## a-In–Ga–Zn–O with cation ratio In:Ga:Zn = 1:2:1, Ga atom (neighbours O at 1.87, 1.88, 1.90 and 2.02 Å; nearest metal Zn at 2.83 Å; 1.85 Å from the defect) at an O vacancy holding one H (charge 0; as H on metal; the missing O was bonded to 1 In and 2 Ga; nearest metals In at 1.7 Å, Ga at 1.8 Å, In at 2.7 Å, Ga at 2.8 Å and Ga at 3.3 Å)
LAK on r2SCAN geometries results
remark: not checked against measurements; a learned potential made the glass; it may ionize in a larger cell; the isotropic part lacks core polarization; this form is never the stable one in HSE06
isotropic hyperfine parameter for ⁶⁹Ga: 893 MHz
⁶⁹Ga principal hyperfine coupling (smallest in magnitude): 860 MHz
⁶⁹Ga HFC tensor principal value of intermediate magnitude: 862 MHz
principal ⁶⁹Ga HFCC (largest in magnitude): 957 MHz

## gas-phase reaction Si(OH)(OMe)3 → Si(OH)(OMe)2 + OMe
a collision-limit estimate on ωB97M-V//PBE0-D3(BJ) results
remark: not checked against measurements
upper bound on log10(k∞/s⁻¹) at 200 °C: -37.7
upper bound on log10(k∞/s⁻¹) at 300 °C: -27.7
upper bound on log10(k∞/s⁻¹) at 400 °C: -20.7

## a-SiO2 (4.1 OH/nm²), reaction O-H* + AlMe2(OiPr) → O-AlMe(OiPr)* + CH4 (AlMe2(OiPr) = isopropoxodimethylaluminium) at a full inhibitor layer of bis(dimethylamino)dimethylsilane (bound by SiMe2(NMe2)2 + H* → SiC4H12N* + C2H7N; 2.1 per nm²), 1.45 nm² supercell
r2SCAN+rVV10 results
remark: one patch of a glass that a learned potential made; the slab has a lower form
partial charge of the reacting O atom at the transition state from Bader analysis: -1.59 e
partial charge of the reacting H atom at the transition state from Bader analysis: 0.57 e
partial charge of the reacting Al atom at the transition state from Bader analysis: 2.48 e
partial charge of the reacting C atom at the transition state from Bader analysis: -0.72 e

## AlN (wurtzite), Y content 8.33% of cation sites, (0001) monodomain film, in-plane biaxial strain +1%, a single quasi-random Al44Y4N48 configuration
DFT-LDA results
remark: the same calculation in r2SCAN+rVV10 missed its lab check
effective piezoelectric coefficient d33,f of a clamped film along the film normal: 7.15 pm/V

## bixbyite indium oxide in Ia-3, magnesium-vacancy pair (Mg_In–V_In), charge -1, spin 1/2, on the In site with 6 O at a mean 2.18 Å and the In site with 6 O at a mean 2.19 Å, about C1 symmetry, nucleus: O with 1 Mg at 2.15 Å and 3 In at 2.17 to 2.20 Å, 2.78 Å from the atom with the most spin
r2SCAN on HSE06 geometries results
remark: in a test radical the isotropic part was over 25% off the all-electron value
isotropic ¹⁷O HFCC: -6.37 MHz
¹⁷O dipolar hyperfine coupling T (A∥ = a_iso + 2T): -3.85 MHz

## interstitial O in amorphous In-Ga-Zn oxide (In:Ga:Zn = 2:3:1), at a site where it rests at charge 0 as a peroxide ion, with O bonded to In at 2.16 Å, In at 2.26 Å, and O bonded to In at 2.16 Å, In at 2.24 Å
HISS results
remark: a learned potential made the glass; not checked against measurements, and a related check on crystals missed; one site in one model
(0/−2) transition level below the conduction band: 1.84 eV
(0/−2) transition level above the valence band: 1.82 eV

## gaseous BOCl, name: chlorooxoboron
ωB97M-V//ωB97X-D3(BJ) results
O 2p weight in the hole orbital created by vertical ionization: 63 %
Cl 3p weight in the hole orbital created by vertical ionization: 29 %
B 2p weight in the hole orbital created by vertical ionization: 6 %
RMS radius of the orbital vacated by vertical ionization: 1.6 Å

## vacant O site at the 180° domain wall lying in the (010) plane of the polar o-phase (Pca2₁) of HfO2, DW type: tetragonal pattern conserved with no polar-layer offset, charge: +2, defect position in nonpolar parent cell: (0.25, 0.75, 0.25), site: 3-fold O, DW area per defect: 106 Å², DW motion: O stays in its cation tetrahedron
r2SCAN+rVV10 results
remark: not checked against measurements; a lower form on the path isn't counted; uncorrected for its images' field, which can attract the wall
activation energy of the single wall step that crosses the defect, taken in the easier direction: 0.022 eV
domain-wall step barrier through the defect, harder direction: 0.022 eV
Ea for domain-wall motion past the defect (overall, easy direction): 0.892 eV
overall activation energy for the domain wall to cross the defect, harder direction: 0.905 eV

## Al in Fm-3m, B migration by the interstitial mechanism, path: the lowest for long-range travel
r²SCAN results
remark: the same calculation in PBEsol missed its lab check
ΔP_min, lowest principal value of the transition-state elastic dipole tensor less the orientational average of the ground-state one (P > 0 for expansion): -3.3 eV
second-largest eigenvalue of the migration dipole tensor P_sad − ⟨Pgs⟩, ground state averaged over its orientations, positive sign for dilation: -0.8 eV
largest eigenvalue of ΔPij = Pij(saddle) − ⟨Pij(ground state)⟩ averaged over orientations (positive for lattice expansion): 11.6 eV

## aqueous conversion of [Hg(C6H5N3)(OH)(H2O)2]⁺ (distorted seesaw, singlet, ligand bound by 1 ring N, protonated at ring N) to [Hg(C6H5N3)(OH)]⁺ (linear, singlet, ligand bound by 1 ring N, protonated at ring N), balanced by liquid water; ligand, in any protonation state: benzotriazole
ωB97M-V/SMD//B3LYP-D4 with no outer waters results
remark: not checked against measurements
standard-state Gibbs free energy change (25 °C): -11.8 kJ mol⁻¹

## SiI2N(C(CH3)(NCH3))(CH3) at the Co/Si-terminated CoSi2(110) surface
rev-vdW-DF2 results
remark: some starts fell apart, so it may be short-lived
shortest adsorbate-to-substrate N–Si bond distance: 1.91 Å
shortest adsorbate-to-substrate Si–Co bond distance: 2.17 Å
shortest silicon-silicon bond from adsorbate to surface: 2.83 Å
shortest adsorbate-to-substrate I–Co bond distance: 2.67 Å
largest C-N bond length inside the adsorbate: 1.47 Å
C–C bond distance in the adsorbate: 1.50 Å

## TMGa adsorbed on the clean Mo(110) surface, adsorbed without dissociation, 0.89/nm²
r2SCAN+rVV10 results
remark: at best metastable, as a reacted form is lower in r2SCAN+rVV10
adsorption-induced deformation energy of the surface: 0.20 eV
adsorbate strain energy (distortion/interaction analysis): 0.64 eV
interaction energy (E_int) of the distorted fragments, adsorbate and surface: -2.83 eV
ΔEc,nl on adsorption (nonlocal dispersion term): -0.59 eV

## unsupported 8-cation-layer (110) slab cleaved from ferroelectric o-Hf0.5Zr0.5O2 (Pca21), P along c, Hf and Zr ordered on alternate planes, Cl substituted for 1 O per 37 Å² on each face, 2 Cl per O removed
one-shot HSE06 on r2SCAN+rVV10 orbitals and geometries results
remark: not checked against measurements; the k-mesh can miss a band edge
E_vac − E_CBM(bulk) averaged over both faces: 3.80 eV

## gas-phase dissociative ionization e⁻ + nBuSH → nPr⁺ (rearranged) + CH2SH + 2 e⁻, parent molecule: 1-butanethiol
B2GP-PLYP-D3(BJ)//ωB97X-D3(BJ) results
remark: not checked against measurements
thermodynamic threshold (T = 0 K): 10.60 eV

## gas-phase reaction Zr(NMe2)2(OiPr)2 → Zr(NMe2)(OiPr)2 + NMe2
PBE0-D3(BJ) results
remark: not checked against measurements
ΔH_diss(298 K) of the bond: 344.3 kJ mol⁻¹
ΔrS(298 K, 1 bar): 190 J/(mol K)

## reaction Al(C2H5)3* → Al(C2H5)2* + C2H5* on Al-terminated θ-CuAl2(001) precovered with 2.2 dmap per nm², 1.83 nm² cell, dmap: 1-dimethylamino-2-propoxide
optB88-vdW//rev-vdW-DF2 results
remark: the same calculation in rev-vdW-DF2 missed its lab check on clean surfaces' barriers; the surface itself rearranges; it may split as it lands; the layer rearranges into a higher form than its reference, and a lower one may exist
intrinsic activation energy of the surface step, from the adsorbed reactant: 0.91 eV

## α-alumina, arsenic at the oxygen position (As_O), q = +5, As relaxed off-site to a vacancy–interstitial-like geometry, no electron–phonon scattering, defect density 1e20 cm⁻³, isotropic average
r2SCAN + T-matrix and Boltzmann transport results
remark: this method missed its lab check on dopants that give free carriers
lattice thermal conductivity at 300 K with defect scattering from the mass difference only: 32.9 W/(m·K)

## solid In(iPr-guan)(NMe2)2, molecular crystal, space group P21/c, 4 formula units per primitive cell, hypothetical packing copied from the Ga analogue
rev-vdW-DF2 results
remark: this method missed its lab check on differences between like compounds; the real compound may be bridged, and far less volatile; this functional's sublimation energies depend on the pseudopotentials
E_sub (no ZPE or thermal corrections): 116.9 kJ mol⁻¹
latent heat of sublimation at 298 K, estimated by subtracting 2RT from the static energy: 111.9 kJ mol⁻¹
E_coh (relative to isolated molecules at the in-crystal geometry): 125.9 kJ mol⁻¹
molecular relaxation energy (gas-phase minimum minus isolated molecule at its crystal geometry): -9.0 kJ mol⁻¹

## ferromagnetic Ni(100) slab with one B-for-Ni substitution 1.7 Å below the surface
rev-vdW-DF2 results
remark: this method missed its lab check on pure metals
B_Ni defect formation energy with chemical potentials from gas-phase BH3 minus 3/2 H2 for B and the ferromagnetic elemental solid for Ni: -0.77 eV
E_segr from a like site at 5.2 Å depth to this site (negative if exothermic): -0.33 eV

## HfAl in Cmcm, interstitial Al
RPBE + transition-state theory with r2SCAN vibrations results
remark: the same calculation in r2SCAN missed its lab check on diffusion in compounds
base-10 logarithm of the a-axis defect diffusivity in cm²/s at 300 °C: -4.1

## a-In–Ga–Zn–O with cation ratio In:Ga:Zn = 10:1:1, O atom (bonded to 3 In; 3.74 Å from the defect) at an O vacancy (charge +2; the missing O was bonded to 3 In; nearest metals In at 1.9 Å, In at 2.2 Å, In at 2.6 Å, In at 3.5 Å and In at 3.7 Å)
LAK on r2SCAN geometries results
remark: such values missed their lab check; a learned potential made the glass; the structure isn't a minimum in HSE06; includes a lasting rearrangement of the glass
¹⁷O quadrupole coupling constant (C_Q): 3.56 MHz

## CHCHCHCHC adsorbed on N/Ti-terminated TiN(100)
RPBE//rev-vdW-DF2 results
remark: the same calculation in rev-vdW-DF2 missed its lab check
formation energy relative to CH4(g) and H2(g): 9.15 eV

## gas-phase reaction BMe2(OPh) → BMe2 + OPh
ωB97M-V//PBE0-D3(BJ) results
remark: not checked against measurements
ΔH_diss(298 K) of the bond: 499.2 kJ mol⁻¹
ΔGr at 298 K and 1 bar: 445 kJ mol⁻¹
ΔGr at 500 K and 1 bar: 406 kJ mol⁻¹
ΔGr at 700 K and 1 bar: 366 kJ mol⁻¹

## non-crystalline Al2SiO5, reaction Al-O + HF → Al-F + H-O of one molecule with one Al-O bond, one representative bond of length 1.8 Å between the attacked Al (bound to 4 O) and the departing O (bound to 1 Si and 2 Al, at 92° and 138° to the bond)
PBE0-D3(BJ) on r2SCAN+rVV10 geometries results
remark: a learned potential made the glass
calculated Γ-point band gap of the cell before the molecule is introduced: 6.51 eV
calculated Γ-point band gap of the supercell in the pre-reaction complex: 6.69 eV
calculated electronic gap of the cell at k = 0 in the transition state (TS): 6.59 eV
calculated HOMO–LUMO gap of the product cell at Γ: 6.42 eV